First-principles data

| Compound | Symmetry | System | Method | Remark | Result |
|---|---|---|---|---|---|
| a-InGaO (In:Ga = 2:1) | - | O atom (bonded to 2 In and 1 Ga at 1.98 to 2.14 Å), defect-free, quenched sample 2 | LAK on r2SCAN geometries | such values missed their lab check; a learned potential made the glass | ¹⁷O C_Q 3.91 MHz |
| NH$_{2}$/H-terminated AlN(10$\bar{1}$0), with one NH$_{2}$ per surface Al and one H per surface N | - | reaction N-AlMe(OiPr)* + H → N-Al(OiPr)* + CH4 (ligand's removal by a hydrogen atom; following N-H* + AlMe2(OiPr) → N-AlMe(OiPr)* + CH4; the grafted Al is bonded to one N and one NH2 of the surface), 0.93 nm² cell | transition-state theory on rev-vdW-DF2//r2SCAN+rVV10 | not checked against measurements | decadic logarithm of the rate per available site in 1/s, from the gas phase over the barrier, at 1 Torr and 100 °C -2.8; decadic logarithm of the rate per available site in 1/s, from the gas phase over the barrier, at 1 Torr and 200 °C -1.1; decadic logarithm of the rate per available site in 1/s, from the gas phase over the barrier, at 1 Torr and 300 °C -0.1; decadic logarithm of the rate per available site in 1/s, from the gas phase over the barrier, at 1 Torr and 400 °C 0.7; lg(k/s⁻¹), adsorbed state → TS, at 100 °C 1.4; lg(k/s⁻¹), adsorbed state → TS, at 200 °C 3.9 |
| V_O near the Si$_{4}$O$_{5}$N$_{2}$/Si(001) interface | - | 0.3 Å into the amorphous Si4O5N2 from interface 1, total charge 0, reaction: Si-Si + NH3 → Si-NH2 + H-Si | RPBE | one path at one site in one model; an end point may not be fully relaxed; not checked against measurements | initial-state energy relative to the isolated neutral site and gas-phase NH$_{3}$ 0.44 eV; relative energy of the final state (zero: separated neutral site and NH$_{3}$ gas molecule) 0.11 eV |
| a-In$_{2}$O$_{3}$ | - | In atom (bonded to 5 O at 2.06 to 2.18 Å), defect-free, quenched sample 1 | r2SCAN with semicore states | such values missed their lab check, which had only other elements; a learned potential made the glass | C_Q(¹¹⁵In) 212 MHz |
| gaseous ClO3 | - | name: chlorine trioxide | ωB97X-D3(BJ) | - | center-to-ligand Cl-O separation 1.439 Å; bond angle ∠(O–Cl–O) 114 ° |
| F/Al(100) with 12.6 F atoms nm⁻² adsorbed on the originally clean surface | - | 1.27 nm² cell | r2SCAN+rVV10 | a rebuilt layer, which a real surface needn't reach | average Bader charge, before surface modification, on surface Al atoms that receive 1 added F 0.00 e; avg. Bader partial charge, surface Al carrying 1 added F, after modification 0.45 e; pre-modification average Al–Al back-bond distance (bonds that remain unbroken) at surface Al sites that bind 1 added F 2.842 Å; mean d(Al–Al) of intact back bonds, post-modification, surface Al with 1 added F 2.888 Å |
| AlH$_{2}$(C5H7O2) at the Al/Ni-terminated NiAl (110) surface | - | acac: acetylacetonate | r2SCAN+rVV10//rev-vdW-DF2 | the same calculation in rev-vdW-DF2 missed its lab check on binding energies | free energy of adsorption with harmonic vibrational contributions at 200 °C and 10 Pa -1.01 eV; free energy of adsorption with harmonic vibrational contributions at 300 °C and 10 Pa -0.73 eV; free energy of adsorption with harmonic vibrational contributions at 400 °C and 10 Pa -0.45 eV |
| amorphous In-Ga oxide (In:Ga = 1:1) | - | O atom (bonded to 2 In and 1 Ga; 2.86 Å from the defect) at an O vacancy holding one H (charge +1; as H on metal; the missing O was bonded to 1 In and 2 Ga; nearest metals Ga at 1.7 Å, In at 2.2 Å, Ga at 2.8 Å, In at 3.4 Å and Ga at 3.6 Å) | LAK on r2SCAN geometries | such values missed their lab check; a learned potential made the glass; includes a lasting rearrangement of the glass | ¹⁷O C_Q 5.06 MHz |
| Zr in place of one Mo atom in the top plane of the Mo(110) surface | - | - | r2SCAN+rVV10 on rescaled rev-vdW-DF2 geometries | the same calculation in rev-vdW-DF2 missed its lab check on pure metals | Zr_Mo defect formation energy with chemical potentials from solid Zr and solid Mo -1.20 eV; E$_{segr}$ from a like site at 4.4 Å depth to this site (negative if exothermic) -0.99 eV |
| unimolecular decomposition CClBrI$_{2}$⁻ → Cl⁻ + CBrI$_{2}$ in vacuum | - | - | ωB97M-V//ωB97X-D3(BJ) | not checked against measurements | dissociation energy at 0 K 1.13 eV |
| thermal ALD of Rh on Rh(111) using (EtCp)Rh(CO)2 followed by HCHO | - | doses: 10 Pa for 2 s then 100 Pa for 10 s, with 5 s purges | a mean-field microkinetic model on r2SCAN+rVV10//rev-vdW-DF2 (worse than guessing on published processes) | this model missed its lab check; the model has no sink for the precursor's carbon, so any that stays limits growth; the slab's lower magnetic state isn't used; no growth of Rh, with solid C favoured; that may be false, as this functional puts deposition too far uphill; not yet steady; a gap in growth may be false, as a full layer can jam in the model | net number of Rh atoms deposited per unit area per cycle at 300 °C 0.14 atoms/nm² |
| near-interface oxygen vacancy in a-Y$_{2}$O$_{3}$/a-SiO$_{2}$ | - | 0.7 Å into the amorphous Y2O3 from interface 1, total charge +1, reaction: H in the O vacancy → the vacancy + H on a nearby anion | HSE06 + transition-state theory with a kT/h prefactor | one path at one site in one model; not checked against measurements | log10 k$_{f}$ (k$_{f}$ in s⁻¹, ZPE-corrected) at 125 °C -20.8; log10 k$_{f}$ (k$_{f}$ in s⁻¹, ZPE-corrected) at 400 °C -6.8 |
| transition state in the aqueous cleavage of the Si-Si bond of SiH(GeH3)2-SiH3 (a cluster model of SiGe) by HF | - | 3 further explicit waters, etchant at 1 mol/L, direct path with no adduct; at this point: Si-F forms, Si-Si breaks and 3 H transfers | ωB97M-V/SMD//B3LYP-D4 | - | WBI of the Si–Si bond to the leaving group 0.10; intrinsic atomic orbital (IAO) charge on the Si center 0.76 e; IAO charge on the leaving Si -0.16 e; bond order (Wiberg) of the nascent Si–F bond 0.56 |
| dissociative ionization of gaseous PbH by electron impact to form Pb⁺ + H + 2 e⁻ | - | - | CCSD(T)//ωB97X-D3(BJ) | not checked against measurements | thermochemical threshold E$_{th}$(0 K) 8.92 eV |
| SrNi$_{2}$Ge | P6$_{3}$/mmc | - | r2SCAN | not checked against measurements | contribution of open sheets to the total Fermi surface area 97 %; closed hole pockets, proportion of FS area 3 % |
| clean Ru(0001) | - | reaction RuCp2 → C10H9Ru* + H* (by C-H scission; RuCp2 = bis(cyclopentadienyl)ruthenium), 1.01 nm² cell | r2SCAN+rVV10 | this method missed its lab check on barriers; a higher saddle may lie on the way; crowded by its periodic images; the adsorbed molecule has a nearly broken bond | surface reaction barrier starting from the adsorbed state 0.63 eV |
| rutile SnO$_{2}$ | P4$_{2}$/mnm | diffusion of interstitial Li, path: the lowest for long-range travel along one line, charge +1 | PBEsol | not checked against measurements | migration energy ΔE$_{m}$ 0.11 eV; migration volume (positive if pressure raises the barrier) -0.7 Å³; dE_m/dε for in-plane biaxial strain, (001) plane (ε > 0 in tension) -2 meV/%; min. dE_m/dε over orientations (uniaxial stress ∥ [100], tensile ε > 0) -21 meV/%; max. dE_m/dε over orientations (uniaxial stress ∥ [100], tensile ε > 0) 20 meV/% |
| Cu(100) with subsurface interstitial O | - | 1.7 O atoms/nm², most stable site 2.15 to 4.3 Å deep | RPBE on rescaled rev-vdW-DF2 geometries | the same calculation in rev-vdW-DF2 missed its lab check on pure metals | O incorporation energy referenced to gaseous H$_{2}$O minus H$_{2}$ (negative means exothermic) 2.69 eV; energy relative to adsorbed O 2.02 eV |
| methylated a-SiO$_{2}$ representing SiOCH, with surface densities of 2.8 nm⁻² for Si-CH$_{3}$ and 1.4 nm⁻² for OH | - | reaction imidazole → N2C3H3* + H* (by N-H scission, opening one of the surface's Si-O bonds), 1.45 nm² cell, gas at 10 Pa | transition-state theory on r2SCAN+rVV10 | this method missed its lab check on sticking probabilities; a lower path may exist; one patch of a glass that a learned potential made; the slab may have a lower form; with estimated vibrations | log10 of the forward prefactor in s⁻¹ at 250 °C, with the adsorbed state as the initial state 12.9; log10 k$_{fwd}$ (k$_{fwd}$ in s⁻¹, adsorbed reactant) at 250 °C -11.7 |
| low-density a-InGaZnO$_{4}$ model with ρ = 5.53 g·cm⁻³ | - | In atom (bonded to 5 O; 3.66 Å from the defect) at an O vacancy holding two H (charge 0; as two H on metals; the missing O was bonded to 2 In and 2 Zn; nearest metals In at 2.0 Å, Zn at 2.2 Å, In at 2.3 Å, Zn at 2.5 Å and Zn at 3.5 Å) | LAK on r2SCAN geometries | such values missed their lab check, which had only other elements; a learned potential made the glass | C_Q(¹¹⁵In) 227 MHz |
| polar Pca2₁ phase of ZrO$_{2}$ with 6.25 cat.% In and compensating vacancies on 1.56% of O sites | - | (001) film at 0% biaxial strain, one quasi-random Zr30In2O63 cell | r2SCAN+rVV10 | - | crystallographic density 6.056 g/cm³; effective polar vibrational mode frequency 303 1/cm |
| AlCl3 on θ-TaN(0001) with a full NH layer in place of the next N layer | - | coverage 1.12 per nm², intact | r2SCAN+rVV10 | not checked against measurements; an idealized termination; a bond of the surface opens | E$_{ads}$ (vs. ½ Al$_{2}$Cl$_{6}$) -1.34 eV |
| H(ads) on bare GaN(10$\bar{1}$0), atomic adsorption | - | coverage 1.01 per nm² | ωB97M-V//r2SCAN+rVV10 | not checked against measurements | energy of adsorption, negative when adsorption is favorable -2.97 eV; E$_{ads}$ (vs. ½ H$_{2}$) -0.62 eV |
| the gas-phase reaction Li(dmap) → Li + dmap | - | dmap: 1-dimethylamino-2-propoxo | a collision-limit estimate on ωB97M(2)//PBE0-D3(BJ) | not checked against measurements | log10 of the upper-bound first-order rate constant (s⁻¹) in the high-pressure limit at 200 °C -28.6; log10 of the upper-bound first-order rate constant (s⁻¹) in the high-pressure limit at 300 °C -20.6; log10 of the upper-bound first-order rate constant (s⁻¹) in the high-pressure limit at 400 °C -15.0 |